Compound, Symmetry, Functional, Result
Br3RbZn, "Cmc2_1, no. 36", r²SCAN+rVV10, ⟨V_Bader⟩(Rb) 30.7 Å3; ⟨V_Bader⟩(Zn) 13.2 Å3; ⟨V_Bader⟩(Br) 38.7 Å3
Zr3NiIr2GaAl2, Amm2, r2SCAN meta-GGA, ⟨V_Bader⟩(Zr) 13.4 Å3; ⟨V_Bader⟩(Ni) 21.7 Å3; ⟨V_Bader⟩(Ir) 27.2 Å3; ⟨V_Bader⟩(Ga) 16.2 Å3; ⟨V_Bader⟩(Al) 9.2 Å3
Ag3Cl4Na, "I-42m, no. 121", r²SCAN+rVV10, ⟨V_Bader⟩(Na) 9.7 Å3; ⟨V_Bader⟩(Ag) 20.8 Å3; ⟨V_Bader⟩(Cl) 26.8 Å3
CoHf2Mo, "P4/mmm, no. 123", r2SCAN meta-GGA, ⟨V_Bader⟩(Hf) 14.5 Å3; ⟨V_Bader⟩(Mo) 20.7 Å3; ⟨V_Bader⟩(Co) 18.0 Å3
CuRhZr4, "P4/mmm, no. 123", r2SCAN meta-GGA, ⟨V_Bader⟩(Zr) 17.9 Å3; ⟨V_Bader⟩(Rh) 23.0 Å3; ⟨V_Bader⟩(Cu) 20.0 Å3
CaGe2LaPd, "C2/m, no. 12", r2SCAN meta-GGA, ⟨V_Bader⟩(Ca) 14.9 Å3; ⟨V_Bader⟩(La) 22.8 Å3; ⟨V_Bader⟩(Pd) 24.6 Å3; ⟨V_Bader⟩(Ge) 28.1 Å3
F15InZr3, "R-3c, no. 167", r2SCAN meta-GGA, ⟨V_Bader⟩(In) 11.1 Å3; ⟨V_Bader⟩(Zr) 9.2 Å3; ⟨V_Bader⟩(F) 13.1 Å3
tetragonal GeMn3, -, r2SCAN meta-GGA, ⟨V_Bader⟩(Mn) 11.8 Å3; ⟨V_Bader⟩(Ge) 16.1 Å3
FeLa4Ni3O12, "P-1, no. 2", r²SCAN+U, ⟨V_Bader⟩(La) 17.1 Å3; ⟨V_Bader⟩(Ni) 7.3 Å3; ⟨V_Bader⟩(Fe) 6.7 Å3; ⟨V_Bader⟩(O) 11.2 Å3
CuIIn2Se3, "Cm, no. 8", r²SCAN+rVV10, ⟨V_Bader⟩(Cu) 15.9 Å3; ⟨V_Bader⟩(In) 21.2 Å3; ⟨V_Bader⟩(Se) 32.4 Å3; ⟨V_Bader⟩(I) 42.5 Å3
CaIrZn3, "P4/nmm, no. 129", r2SCAN meta-GGA, ⟨V_Bader⟩(Ca) 14.7 Å3; ⟨V_Bader⟩(Ir) 27.9 Å3; ⟨V_Bader⟩(Zn) 17.8 Å3
GdFeO3-type bismuth manganese trioxide, -, r²SCAN+U, ⟨V_Bader⟩(Bi) 16.6 Å3; ⟨V_Bader⟩(Mn) 7.9 Å3; ⟨V_Bader⟩(O) 12.0 Å3
CoRuIr3, C2/m, r2SCAN meta-GGA, ⟨V_Bader⟩(Co) 10.0 Å3; ⟨V_Bader⟩(Ru) 12.7 Å3; ⟨V_Bader⟩(Ir) 14.9 Å3
CuAgGa4, P4/mmm, r2SCAN meta-GGA, ⟨V_Bader⟩(Cu) 14.7 Å3; ⟨V_Bader⟩(Ag) 21.0 Å3; ⟨V_Bader⟩(Ga) 17.3 Å3
Sc2Se4Sn, "Cmcm, no. 63", r2SCAN meta-GGA, ⟨V_Bader⟩(Sc) 10.9 Å3; ⟨V_Bader⟩(Sn) 23.4 Å3; ⟨V_Bader⟩(Se) 31.5 Å3
Ca2MgPt2, "C2/c, no. 15", r2SCAN meta-GGA, ⟨V_Bader⟩(Ca) 14.6 Å3; ⟨V_Bader⟩(Mg) 9.5 Å3; ⟨V_Bader⟩(Pt) 36.4 Å3